Within revPBE+D3(BJ), AgLiS [I4/mmm] is found to have a hole mass (harmonic mean over directions) of 1.348 m_e.
Within LDA, PtZrGe₂ [Pmma] is found to have a density of states within about 0.4 eV of the Fermi level of 0.499 states/eV per atom.
Within revTPSS, a sheet of GeSb₂Se₄ [R3m] (layer number N = 1) (remark: doubtful) is found to have an ionization energy of 4.84 eV.
Within RPBE, Li2TaNbO6 [R-3] (remark: doubtful: it includes the strain energy of another functional's geometry) is found to have an energy of mixing from LiNbO3 and LiTaO3 in the R-3c structure of -0.471 meV/atom.
A (100) slab of Ga₄InAs₅ [Imm2] (4.1 Å slab) was studied in PBE, where its surface energy equals 0.42 J/m².
Within HSE06, the (100) surface of Sr2Ca2Bi2O [Imm2] (4.8 Å film) is found to have an ionization energy of 2.81 eV.
Within PBEsol, a (112̄0) slab of w-indium(III) nitride (10.6 Å slab) is found to have an ionization energy of 5.37 eV.
Within PBE, a neutral Si self-interstitial in SnGe₃Si₂N₈ [Pm] (supercell of 28 atoms) is found to have a theoretical widest gap near the Fermi level of 0.450 eV and a theoretical gap between filled and empty levels of 0.450 eV.
A (001) slab of β-tin elemental silicon [I4₁/amd] (16.5 Å slab) was studied in revPBE, where its density of states within about 0.2 eV of the Fermi level equals 0.367 states/eV per atom.
A (010) slab of VTaF [Cm] (6.1 Å slab) was studied in LDA, where its mean distance to the nearest neighbour equals 2.084 Å, its distance between the film's outermost nuclei equals 5.991 Å and its shortest distance between two atoms equals 2.042 Å.
A substitutional Ga impurity at the Al site (site 2 of 3) in Al₂Mo [Cmmm] (substitution level 1/36) was studied in LDA, where its density of states within about 0.4 eV of the Fermi level equals 0.660 states/eV per atom.
Within r²SCAN, a neutral vacant Ti site in IrTiO₄ [Cmmm] (supercell of 24 atoms) is found to have a density of states within about 0.4 eV of the Fermi level of 0.539 states/eV per atom.
A neutral vacant Mg site (site 1 of 2) in YMg₂ Laves phase (supercell of 36 atoms) was studied in r²SCAN (remark: doubtful: the result may have an error that comes from the set-up or the analysis), where its mean outward shift of the defect site's first shell of neighbours equals -0.055 Å.
Within r²SCAN, a substitutional Bi impurity at the Mg site in Cu₃MgS₂Se₂ [P3m1] (substitution level 1/4) is found to have a density of states within about 0.4 eV of the Fermi level of 0.579 states/eV per atom.
Within PBEsol, a (112̄0) slab of LuRbSe₂ [R3̄m] (8.3 Å slab) is found to have an ionization energy of 4.47 eV.
Within PBEsol, the (11-20) surface of HfVN2 [P-6m2] (3.6 Å film) is found to have a density of states within about 0.2 eV of the Fermi level of 0.583 states/eV per atom and a spin polarisation near the Fermi level of 30.85 %.
platinum [Fm3̄m] was studied in WC, where its density of states within about 0.4 eV of the Fermi level equals 1.484 states/eV per atom.
Within HSE03, ZnMgO₂ [P3m1] is found to have a theoretical band gap of 3.25 eV. In the lab, Mg0.5Zn0.5O (alloy) shows a band gap of 4.5 eV (film).
Within LDA, zinc-blende indium(III) arsenide [F4̄3m] is found to have a lattice constant a of 6.028 Å, a density of 5.755 g/cm³, a mean distance to the nearest neighbour of 2.610 Å and a mean distance from As to its 4 nearest neighbours of 2.610 Å. In experiments on it, a = 6.058 Å (sphalerite, 298 K) and the density is 5.7 g/cm³ (zincblende, 298 K).
Cd₄SeSTe₂ [Pm] was studied in PBEsol, where its density equals 5.589 g/cm³, its mean distance to the nearest neighbour equals 2.629 Å, its mean distance from S to its 4 nearest neighbours equals 2.580 Å and its mean distance from Se to its 4 nearest neighbours equals 2.676 Å.
Within PBE+D3(BJ), a sheet of platinum(IV) sulfide [P3̄m1] (2-layer stack) is found to have a cleavage energy of 0.61 J/m².
Within PBEsol, a neutral W vacancy in WTiO4 [P-421m] (24-atom cell) is found to have a density of states within about 0.4 eV of the Fermi level of 0.225 states/eV per atom.
Within r²SCAN, Al₄ThC₄ [I4/m] is found to have a density of states within about 0.4 eV of the Fermi level of 0.067 states/eV per atom.
Within PBE+D3(BJ), ZrAsBr [P3m1] is found to have a static dielectric constant of 23.3.
A (010) slab of Ir₂TiWO₈ [Immm] (9.7 Å slab) was studied in r²SCAN, where its surface energy equals 1.76 J/m².
Within PBEsol, a (112̄0) slab of lanthanum yttrium sulfide [P3m1] (4.5 Å slab) is found to have an electron affinity of 2.91 eV.
A (11-20) film of Zn₃CdS₄ (ca. 8 Å thick, in the ordered crystal's own setting) was studied in HSE06@PBE, where its ionization energy equals 6.96 eV.
Within HSE06@PBE, a (101̄0) slab of wurtzite SiGe (10.1 Å layer with hydrogen surface passivation) is found to have a theoretical band gap of 1.47 eV. In experiments on Si0.5Ge0.5 (alloy, amorphous), the optical gap is 1.45 eV (film, hydrogenated a-Si,Ge:H, about 50 at.% Ge, glow discharge, Tauc plot).
Sn₂Nb₂S₅Se₃ [Cm] was studied in LDA, where its formation energy equals -0.76 eV per atom.
Within rev-vdW-DF2, Cr₂SeTe [P4mm] is found to have a magnetic moment of 0.16 μB per atom.
Within rigid-ion Morse (force field), a (001) slab of GeSnO₄ [P2₁/c] (10.3 Å slab) is found to have a surface energy of 1.95 J/m².
Within PBE+D3(BJ), a substitutional I impurity at the Se site (site 1 of 3) in Ga₄Se₃S [P3m1] (doped with 16.7% iodine) is found to have a mean distance from the doped site to its 3 nearest neighbours of 2.893 Å and a change in volume per atom of 1.611 %.